Calculated properties

EAM (force field) run on TiNiCuAl (space group P63mc) finished: single-crystal elastic constant C44 = 19.15 GPa, Hill-averaged Poisson ratio = 0.374, longitudinal sound velocity vl (polycrystalline) = 4.449 km s⁻¹, transverse elastic wave velocity in the polycrystal = 1.994 km s⁻¹, ΘD (elastic) = 270.7 K
HSE run on YScIrZn (space group F-43m, no. 216) finished: single-crystal elastic constant C44 = 33.84 GPa, Hill-averaged Poisson ratio = 0.358, longitudinal sound velocity vl (polycrystalline) = 4.309 km s⁻¹, transverse elastic wave velocity in the polycrystal = 2.027 km s⁻¹, ΘD (elastic) = 253.4 K
MACE-MPA-0 (machine-learned potential) run on Nb3HfCN3 (space group P4mm, no. 99) finished: single-crystal elastic constant C44 = 60.31 GPa, Hill-averaged Poisson ratio = 0.344, longitudinal sound velocity vl (polycrystalline) = 6.885 km s⁻¹, transverse elastic wave velocity in the polycrystal = 3.357 km s⁻¹, ΘD (elastic) = 500.4 K
PET-MAD-S 1.6 (machine-learned potential) run on WRh2Al (space group P4/mmm, no. 123) finished: single-crystal elastic constant C44 = 135.4 GPa, Hill-averaged Poisson ratio = 0.269, longitudinal sound velocity vl (polycrystalline) = 5.481 km s⁻¹, transverse elastic wave velocity in the polycrystal = 3.083 km s⁻¹, ΘD (elastic) = 424.2 K
SevenNet-l3i5 (machine-learned potential) run on Zr3Rh2PdAl3 (space group P-62m) finished: single-crystal elastic constant C44 = 30.42 GPa, Hill-averaged Poisson ratio = 0.419, longitudinal sound velocity vl (polycrystalline) = 4.907 km s⁻¹, transverse elastic wave velocity in the polycrystal = 1.829 km s⁻¹, ΘD (elastic) = 237.5 K
GGA-PBEsol run on CsRb2Na3As2 (space group R-3m) finished: single-crystal elastic constant C44 = 7.82 GPa, largest normal-mode wavenumber at the simulation cell's Brillouin-zone center = 269.7 cm-1, Hill-averaged Poisson ratio = 0.294, longitudinal sound velocity vl (polycrystalline) = 2.643 km s⁻¹, transverse elastic wave velocity in the polycrystal = 1.428 km s⁻¹, ΘD (elastic) = 142.4 K
PET-OMat-S (machine-learned potential) run on Zn2InAl3O8 (space group R-3m, no. 166) finished: single-crystal elastic constant C44 = 70.62 GPa, Hill-averaged Poisson ratio = 0.285, longitudinal sound velocity vl (polycrystalline) = 7.373 km s⁻¹, transverse elastic wave velocity in the polycrystal = 4.041 km s⁻¹, ΘD (elastic) = 610.5 K
SevenNet-l3i5 (machine-learned potential) run on K2SnTeO6 (space group R3, no. 146) finished: single-crystal elastic constant C44 = 19.67 GPa, Hill-averaged Poisson ratio = 0.291, longitudinal sound velocity vl (polycrystalline) = 4.784 km s⁻¹, transverse elastic wave velocity in the polycrystal = 2.595 km s⁻¹, ΘD (elastic) = 340.5 K
GGA-PBEsol run on Nb2Ag (space group I4/mcm, no. 140) finished: single-crystal elastic constant C44 = 67.74 GPa, intraband plasma frequency ωp (isotropic average) = 3.603 eV, ωp (basal plane) = 3.658 eV, free-carrier plasma energy in the c direction = 3.492 eV, ρ × λ (directional average) = 12.24 10⁻¹⁶ Ω m², resistivity–mean free path product in the basal plane = 11.95 10⁻¹⁶ Ω m²
PET-OMat-S (machine-learned potential) run on TiMoHfC3 (space group P3m1, no. 156) finished: single-crystal elastic constant C44 = 70.44 GPa, Hill-averaged Poisson ratio = 0.359, longitudinal sound velocity vl (polycrystalline) = 5.724 km s⁻¹, transverse elastic wave velocity in the polycrystal = 2.683 km s⁻¹, ΘD (elastic) = 375.3 K
PET-OMat-S (machine-learned potential) run on NbRuNiAl (space group I-4m2) finished: single-crystal elastic constant C44 = 83.40 GPa, Hill-averaged Poisson ratio = 0.363, longitudinal sound velocity vl (polycrystalline) = 5.810 km s⁻¹, transverse elastic wave velocity in the polycrystal = 2.692 km s⁻¹, ΘD (elastic) = 372.0 K
GGA-PBEsol run on ScZrRu2 (space group Fm-3m) finished: single-crystal elastic constant C44 = 66.51 GPa, Hill-averaged Poisson ratio = 0.303, longitudinal sound velocity vl (polycrystalline) = 5.841 km s⁻¹, transverse elastic wave velocity in the polycrystal = 3.103 km s⁻¹, ΘD (elastic) = 406.7 K
PET-MAD-S 1.6 (machine-learned potential) run on In5P2As2Sb (space group R3m, no. 160) finished: single-crystal elastic constant C44 = 22.48 GPa, Hill-averaged Poisson ratio = 0.305, estimated Vickers hardness (empirical correlation) = 3.785 GPa, longitudinal sound velocity vl (polycrystalline) = 4.109 km s⁻¹, transverse elastic wave velocity in the polycrystal = 2.177 km s⁻¹, ΘD (elastic) = 237.2 K
PET-OMat-S (machine-learned potential) run on Ta4Pt3 (space group P6/mmm, no. 191) finished: single-crystal elastic constant C44 = 77.12 GPa, Hill-averaged Poisson ratio = 0.277, longitudinal sound velocity vl (polycrystalline) = 4.663 km s⁻¹, transverse elastic wave velocity in the polycrystal = 2.591 km s⁻¹, ΘD (elastic) = 333.8 K
rVV10 run on H6O2ICl (space group R3m, no. 160) finished: single-crystal elastic constant C44 = 8.25 GPa, largest normal-mode wavenumber at the simulation cell's Brillouin-zone center = 2899 cm-1, ΔH_mix relative to H3OI (R3m) and H3OCl (R3m) = 6.989 meV atom⁻¹, Hill-averaged Poisson ratio = 0.282
PET-OMat-S (machine-learned potential) run on ScZrIn (space group P63/mmc) finished: single-crystal elastic constant C44 = 40.70 GPa, Hill-averaged Poisson ratio = 0.290, longitudinal sound velocity vl (polycrystalline) = 4.478 km s⁻¹, transverse elastic wave velocity in the polycrystal = 2.435 km s⁻¹, ΘD (elastic) = 285.7 K